Calculated properties

We ran GLLB-SC on HfCl4 [P2/c] and found that its calculated band gap Eg is 6.37 eV.